{"formula": "C-face 4H-SiC(000-1) with 1 ML of H in on-top sites", "case": "surface Si atom (bonded to 4 C; 0.6 Å below the surface's top heavy atom; one of 12 alike)", "xc": "r²SCAN on r²SCAN+rVV10 geometries", "ground-state QTAIM charge of Si [e]": 2.77, "final-state Bader charge of Si, including the core-hole charge [e]": 1.72}
{"formula": "α-quartz SiO2", "sg": "P3221", "case": "P on Si's site next to Sn on Si's site, charge +1", "xc": "DFT-r2SCAN", "QTAIM charge of a single Si atom 4.6 Å away from the defect centre [e]": 3.22, "QTAIM charge of a single O atom 5.0 Å away from the defect centre [e]": -1.62}
{"formula": "amorphous Al2O3 with 7.2 OH groups/nm²", "case": "Si atom (in CH3Cl2Si; bonded to C and 2 Cl, and to O of the surface) of reacted SiMeCl3 (split into CH3Cl2Si (on O) and Cl (with no bond to the surface)), coverage 0.90 per nm²", "xc": "r²SCAN on r²SCAN+rVV10 geometries", "remark": "one small patch, and a learned potential made the glass; the surface is metastable, as it has a lower form; other products may be lower", "ground-state QTAIM charge of Si [e]": 2.95, "final-state Bader charge of Si, including the core-hole charge [e]": 2.48, "gain in QTAIM electron population of the adsorbate due to the core hole (exaggerates the charge transfer)": 0.25}
{"formula": "clean (100) surface of silicon with p(2×2) ordering of buckled dimers", "case": "surface Si atom (bonded to 3 Si, and to C of the adsorbate; 0.4 Å below the adsorbate-free surface's top heavy atom) beside intact adsorbed EtCOOH, coverage 0.85 per nm²", "xc": "r²SCAN on r²SCAN+rVV10 geometries", "ground-state QTAIM charge of Si [e]": 0.60, "final-state Bader charge of Si, including the core-hole charge [e]": -0.95}
{"formula": "(111)-oriented CoSi2 with a bare surface ending in the atomic planes Si, Co, Si", "case": "surface Si atom (bonded to Co and Si, and to 2 O of the adsorbate; 0.4 Å above the adsorbate-free surface's top heavy atom) beside reacted O3 (split into 2 × O (on Si) and O (on Co and Si)), coverage 0.91 per nm²", "xc": "r²SCAN on r²SCAN+rVV10 geometries", "remark": "other products may be lower", "ground-state QTAIM charge of Si [e]": 1.78, "final-state Bader charge of Si, including the core-hole charge [e]": 1.35}
{"formula": "Ru(0001), with a quarter layer of O in hcp hollows (2×2)", "case": "Si atom (bonded to 3 H and N; Si-N 1.74 Å; one of 2 alike) of intact adsorbed trisilylamine, coverage 0.99 per nm²", "xc": "r²SCAN on r²SCAN+rVV10 geometries", "remark": "at best metastable, as a reacted form is lower", "ground-state QTAIM charge of Si [e]": 2.71, "final-state Bader charge of Si, including the core-hole charge [e]": 1.84, "gain in QTAIM electron population of the adsorbate due to the core hole (exaggerates the charge transfer)": 0.59}
{"formula": "Si2N2O", "sg": "Cmc21", "case": "vacancy of O next to a vacancy of Si, charge -2", "xc": "DFT-r2SCAN", "remark": "the vacancy's electrons may be shared out unevenly", "average net Bader charge of 2 silicon atoms at a distance of 3.3 Å from the defect centre [e]": 3.11, "QTAIM charge of a single Si atom 3.5 Å away from the defect centre [e]": 3.10, "average net Bader charge of 2 nitrogen atoms at a distance of 3.5 Å from the defect centre [e]": -2.29, "QTAIM charge of a single Si atom 3.8 Å away from the defect centre [e]": 3.13}
{"formula": "β-Si3N4", "sg": "P63/m", "case": "C on Si's site next to C on Si's site, charge -2", "xc": "DFT-r2SCAN", "average net Bader charge of 2 silicon atoms at a distance of 3.2 Å from the defect centre [e]": 3.07, "average net Bader charge of 2 nitrogen atoms at a distance of 3.4 Å from the defect centre [e]": -2.22, "average net Bader charge of 2 silicon atoms at a distance of 4.3 Å from the defect centre [e]": 3.07, "average net Bader charge of 2 silicon atoms at a distance of 4.4 Å from the defect centre [e]": 3.08, "QTAIM charge of a single N atom 5.0 Å away from the defect centre [e]": -2.32, "QTAIM charge of a single N atom 6.0 Å away from the defect centre [e]": -2.32}